Computed values

Within transition-state theory with Eckart tunneling on PW6B95-D3(BJ)//ωB97X-D3(BJ), the gas-phase reaction SiCl3(CH2CH2CH3) + Si(OH)2(OSiH3)2 → Si(OH)(OSiH3)2(OSiCl2(CH2CH2CH3)) + HCl (second reactant: a molecular model of a geminal silanol; surface modeled: silica) (remark: not checked against measurements; part of the path wasn't followed, so the barrier may be higher) is found to have a base-10 logarithm of the limiting high-pressure rate constant k_∞ in cm³ molecule⁻¹ s⁻¹ at 100 °C of -24.4, a base-10 logarithm of the limiting high-pressure rate constant k_∞ in cm³ molecule⁻¹ s⁻¹ at 200 °C of -23.0, a base-10 logarithm of the limiting high-pressure rate constant k_∞ in cm³ molecule⁻¹ s⁻¹ at 300 °C of -22.0 and a base-10 logarithm of the limiting high-pressure rate constant k_∞ in cm³ molecule⁻¹ s⁻¹ at 400 °C of -21.3.
the gas-phase ligand-exchange reaction In(CH₃)₃ + SiCl₄ → In(CH₃)₂Cl + SiCl₃CH₃ was studied in transition-state theory with Eckart tunneling on CCSD(T)//ωB97X-D3(BJ) (remark: not checked against measurements; its basis overbinds saddles with such heavy atoms, so the barrier is probably too low), where its base-10 logarithm of the limiting high-pressure rate constant k_∞ in cm³ molecule⁻¹ s⁻¹ at 100 °C equals -29.2, its base-10 logarithm of the limiting high-pressure rate constant k_∞ in cm³ molecule⁻¹ s⁻¹ at 200 °C equals -26.3, its base-10 logarithm of the limiting high-pressure rate constant k_∞ in cm³ molecule⁻¹ s⁻¹ at 300 °C equals -24.4 and its base-10 logarithm of the limiting high-pressure rate constant k_∞ in cm³ molecule⁻¹ s⁻¹ at 400 °C equals -23.0.
the gas-phase silylation TiCl4 + Si2H6 → Ti(SiH3)Cl3 + SiH3Cl was studied in transition-state theory with Eckart tunneling on r²SCAN-D4//ωB97X-D3(BJ) (remark: not checked against measurements), where its base-10 logarithm of the limiting high-pressure rate constant k_∞ in cm³ molecule⁻¹ s⁻¹ at 100 °C equals -38.3, its base-10 logarithm of the limiting high-pressure rate constant k_∞ in cm³ molecule⁻¹ s⁻¹ at 200 °C equals -33.2, its base-10 logarithm of the limiting high-pressure rate constant k_∞ in cm³ molecule⁻¹ s⁻¹ at 300 °C equals -29.8 and its base-10 logarithm of the limiting high-pressure rate constant k_∞ in cm³ molecule⁻¹ s⁻¹ at 400 °C equals -27.4.
the gas-phase reaction HfCp2Cl2 + SiF(OH)(OSiH3)2 → Hf(OSiF(OSiH3)2)Cp2Cl + HCl (second reactant: a molecular model of a silanol beside a fluoride; surface modeled: silica) was studied in transition-state theory with Eckart tunneling on r²SCAN-D4//ωB97X-D3(BJ) (remark: not checked against measurements; overstated, as the saddle lies below the reactants), where its base-10 logarithm of the limiting high-pressure rate constant k_∞ in cm³ molecule⁻¹ s⁻¹ at 100 °C equals -18.0, its base-10 logarithm of the limiting high-pressure rate constant k_∞ in cm³ molecule⁻¹ s⁻¹ at 200 °C equals -18.0, its base-10 logarithm of the limiting high-pressure rate constant k_∞ in cm³ molecule⁻¹ s⁻¹ at 300 °C equals -18.0 and its base-10 logarithm of the limiting high-pressure rate constant k_∞ in cm³ molecule⁻¹ s⁻¹ at 400 °C equals -17.9.
Within transition-state theory with Eckart tunneling on PW6B95-D3(BJ)//ωB97X-D3(BJ), the gas-phase addition reaction of MoO₂F₂ with SiH₄ giving Mo(SiH₃O)(OH)F₂ (remark: not checked against measurements; needs a change of spin, so may be far slower; may be far slower at low pressure; a path in another spin may be far faster) is found to have a log10 of the HPL rate coefficient (cm³ molecule⁻¹ s⁻¹) on the singlet PES at 100 °C of -35.0, a log10 of the HPL rate coefficient (cm³ molecule⁻¹ s⁻¹) on the singlet PES at 200 °C of -30.5, a log10 of the HPL rate coefficient (cm³ molecule⁻¹ s⁻¹) on the singlet PES at 300 °C of -27.5 and a log10 of the HPL rate coefficient (cm³ molecule⁻¹ s⁻¹) on the singlet PES at 400 °C of -25.3.
the gas-phase protolysis Ga(CH3)3 + HI → Ga(CH3)2I + CH4 was studied in transition-state theory with Eckart tunneling on r²SCAN-D4//ωB97X-D3(BJ) (remark: the same calculation in ωB97M-V missed its lab check on rates), where its base-10 logarithm of the limiting high-pressure rate constant k_∞ in cm³ molecule⁻¹ s⁻¹ at 100 °C equals -13.2, its base-10 logarithm of the limiting high-pressure rate constant k_∞ in cm³ molecule⁻¹ s⁻¹ at 200 °C equals -13.1, its base-10 logarithm of the limiting high-pressure rate constant k_∞ in cm³ molecule⁻¹ s⁻¹ at 300 °C equals -13.1 and its base-10 logarithm of the limiting high-pressure rate constant k_∞ in cm³ molecule⁻¹ s⁻¹ at 400 °C equals -13.0.
Within transition-state theory with Eckart tunneling on PW6B95-D3(BJ)//ωB97X-D3(BJ) (ωB97X-V for some structures), the gas-phase oxidative addition Ru(cymene) + H2O → RuH(cymene)(OH) (cymene: p-cymene) (remark: the same calculation in ωB97M-V missed its lab check on rates; needs a change of spin, so may be far slower; may be far slower at low pressure) is found to have a log10(k_∞/cm³ molecule⁻¹ s⁻¹) at 100 °C on the triplet surface of -18.5, a log10(k_∞/cm³ molecule⁻¹ s⁻¹) at 200 °C on the triplet surface of -17.5, a log10(k_∞/cm³ molecule⁻¹ s⁻¹) at 300 °C on the triplet surface of -16.8 and a log10(k_∞/cm³ molecule⁻¹ s⁻¹) at 400 °C on the triplet surface of -16.2.
Within transition-state theory with Eckart tunneling on PBE0-D3(BJ)//ωB97X-D3(BJ), the gas-phase reaction MoF6 + Si(CH3)(OSiH3)3 → Mo(CH3)F5 + SiF(OSiH3)3 (second reactant: a molecular model of a methyl; surface modeled: a low-k organosilicate) (remark: not checked against measurements) is found to have a base-10 logarithm of the limiting high-pressure rate constant k_∞ in cm³ molecule⁻¹ s⁻¹ at 100 °C of -44.5, a base-10 logarithm of the limiting high-pressure rate constant k_∞ in cm³ molecule⁻¹ s⁻¹ at 200 °C of -38.5, a base-10 logarithm of the limiting high-pressure rate constant k_∞ in cm³ molecule⁻¹ s⁻¹ at 300 °C of -34.6 and a base-10 logarithm of the limiting high-pressure rate constant k_∞ in cm³ molecule⁻¹ s⁻¹ at 400 °C of -31.8.
Within transition-state theory with Eckart tunneling on r²SCAN-D4//ωB97X-D3(BJ), the gas-phase silylation reaction SiH₃I + SiH₄ → Si₂H₆ + HI (remark: not checked against measurements) is found to have a base-10 logarithm of the limiting high-pressure rate constant k_∞ in cm³ molecule⁻¹ s⁻¹ at 100 °C of -39.2, a base-10 logarithm of the limiting high-pressure rate constant k_∞ in cm³ molecule⁻¹ s⁻¹ at 200 °C of -33.5, a base-10 logarithm of the limiting high-pressure rate constant k_∞ in cm³ molecule⁻¹ s⁻¹ at 300 °C of -29.7 and a base-10 logarithm of the limiting high-pressure rate constant k_∞ in cm³ molecule⁻¹ s⁻¹ at 400 °C of -26.9.
Within transition-state theory with Eckart tunneling on ωB97M-V//ωB97X-D3(BJ), the gas-phase reaction Al(CH3)3 + SiH(OSiH3)3 → Al(Si(OSiH3)3)(CH3)2 + CH4 (second reactant: a molecular model of a hydride; surface modeled: silica) (remark: not checked against measurements) is found to have a base-10 logarithm of the limiting high-pressure rate constant k_∞ in cm³ molecule⁻¹ s⁻¹ at 100 °C of -34.9, a base-10 logarithm of the limiting high-pressure rate constant k_∞ in cm³ molecule⁻¹ s⁻¹ at 200 °C of -30.7, a base-10 logarithm of the limiting high-pressure rate constant k_∞ in cm³ molecule⁻¹ s⁻¹ at 300 °C of -27.9 and a base-10 logarithm of the limiting high-pressure rate constant k_∞ in cm³ molecule⁻¹ s⁻¹ at 400 °C of -25.9.
the gas-phase ligand exchange Rh(CH2CHCH2)(CO)2 + AlCl3 → RhCl(CO)2 + Al(CH2CHCH2)Cl2 was studied in transition-state theory with Eckart tunneling on PBE0-D3(BJ)//ωB97X-D3(BJ) (remark: not checked against measurements; in ωB97M-V at 300 °C it's limited by the products' separation, so only an upper bound; overstated, as the saddle lies below the reactants), where its base-10 logarithm of the limiting high-pressure rate constant k_∞ in cm³ molecule⁻¹ s⁻¹ at 100 °C equals -30.1, its base-10 logarithm of the limiting high-pressure rate constant k_∞ in cm³ molecule⁻¹ s⁻¹ at 200 °C equals -25.4, its base-10 logarithm of the limiting high-pressure rate constant k_∞ in cm³ molecule⁻¹ s⁻¹ at 300 °C equals -22.3 and its base-10 logarithm of the limiting high-pressure rate constant k_∞ in cm³ molecule⁻¹ s⁻¹ at 400 °C equals -20.1.
the gas-phase abstraction reaction of H atoms with HfF₄ to give HfF₃ and HF was studied in transition-state theory with Eckart tunneling on ωB97M-V//ωB97X-D3(BJ) (remark: not checked against measurements; strong spin-orbit coupling is left out), where its base-10 logarithm of the limiting high-pressure rate constant k_∞ in cm³ molecule⁻¹ s⁻¹ at 100 °C equals -23.9, its base-10 logarithm of the limiting high-pressure rate constant k_∞ in cm³ molecule⁻¹ s⁻¹ at 200 °C equals -20.9, its base-10 logarithm of the limiting high-pressure rate constant k_∞ in cm³ molecule⁻¹ s⁻¹ at 300 °C equals -19.0 and its base-10 logarithm of the limiting high-pressure rate constant k_∞ in cm³ molecule⁻¹ s⁻¹ at 400 °C equals -17.7.